Calculated properties

Formula	System	Theory	Remark	Result
Zr_Hf at the 180° domain wall on (100) in polar orthorhombic HfO2 (space group Pca2_1)	with the tetragonal pattern reversed and the polar layers in register, charge 0, defect at (0, 0, 0) of the non-polar parent's cell, one defect per 51 Å² of wall	r2SCAN on r2SCAN+rVV10 geometries	not checked against measurements	energy of attraction between the defect and the domain wall (negative if they repel) 0.036 eV; defect energy offset between the two domains, magnitude 0.000 eV
aqueous conversion of [MoO2(C3H3O4)(OH)(H2O)] (distorted octahedral, singlet, ligand bound by 2 carboxyl O, protonated at carboxyl O) to [MoO2(C3H3O4)(OH)(H2O)] (octahedral, singlet, ligand bound by 2 carboxyl O, protonated at carboxyl O)	ligand, in any protonation state: malonate	LC-ωPBE-D3(BJ)/SMD//B3LYP-D4 with no outer waters	not checked against measurements	standard Gibbs energy change (ΔG°, 25 °C) -2.1 kJ mol⁻¹
Ru (0001), bare	reaction HfCp(NMe2)3 → C11H22HfN3* + H* (by C-H scission; HfCp(NMe2)3 = (cyclopentadienyl)tris(dimethylamido)hafnium) at a full inhibitor layer of pivalic acid (bound by tBuCOOH → C5H9O2* + ½ H2; 3.8 per nm²), less one molecule per cell,, 1.57 nm² surface unit cell	optB88-vdW//r2SCAN+rVV10	not checked against measurements; an unconfirmed saddle; the inhibitors move aside, over an unknown barrier	transition-state energy referenced to the reactants at infinite separation 0.31 eV; reaction barrier from the adsorbed state 1.26 eV; inhibitor-induced shift in transition-state energy (inhibited minus uninhibited surface, each at its best site) 2.48 eV
an extra Zn atom in amorphous SiO2	charge 0, mean over cells	HSE06 on r2SCAN geometries	not checked against measurements; a learned potential made the glass	migration energy barrier to a distance of 10 Å, referenced to the lowest site 1.22 eV
amorphous Hf0.5Zr0.5O2 on amorphous SiO2	Hf atom (bonded to 6 O at 2.01 to 2.40 Å; 5.9 Å into the amorphous Hf0.5Zr0.5O2 from the interface) in a stack	HSE06 ΔSCF	atoms' shifts narrowly missed their lab check; one small model of the interface; the frozen core made Hf's shifts 21% too large in test molecules	Hf 4f binding energy shift relative to the average inside the amorphous Hf0.5Zr0.5O2 -0.24 eV
low-density a-InGaZnO4 (ρ = 4.75 g/cm³)	O atom (bonded to 3 Ga; to 1 In and 3 Ga without the defect; 3.65 Å from the defect) at interstitial H (charge -1; as H on metal; nearest metals Zn at 1.6 Å, In at 2.1 Å, Zn at 2.1 Å, Ga at 3.0 Å and In at 3.2 Å)	r²SCAN	not checked against measurements; a learned potential made the glass; usually not the lowest form at this charge; without the cell's charged background, about 0.2 eV higher per unit of positive charge; with the core hole its sign may differ	initial-state contribution to the O 1s binding energy shift from the average over O atoms in the defect-free film 0.45 eV; O 1s BE shift (initial state only, same atom, defective minus pristine) -0.33 eV
β-Si3N4(0001) with 6.0 × 10¹⁴ NH2/cm² and 6.0 × 10¹⁴ NH/cm²	etch step (*N)2(*NH)Si(OCH3) + HF(g) → (*N)2(*NH)SiF + CH3OH(g) (HF replacing OCH3), 1.50 nm² supercell	HSE06-D3(BJ)//r2SCAN+rVV10	-	calculated initial thin-slab band gap including surface states 4.23 eV; position of the slab's highest filled level prior to reaction, with the vacuum level set to zero -4.88 eV; E_LUMO (slab, before reaction, vs. vacuum) -0.65 eV; calculated Eg of the thin slab at the TS, surface states included 4.08 eV; calculated electronic gap of the thin product slab (surface states included, no gas-phase products present) 4.30 eV; top of the slab's occupied states relative to vacuum at the end of the step, with any evolved gas removed -5.04 eV
intermediate local minimum on the PES of the gas-phase insertion SiHCl3 + SiH2 → SiH3SiCl3	2S+1 = 1, both reactant-side and product-side bonds present	PW6B95-D3(BJ)//ωB97X-D3(BJ)	not checked against measurements	enthalpy at 298 K with respect to the infinitely separated reactants -89.4 kJ mol⁻¹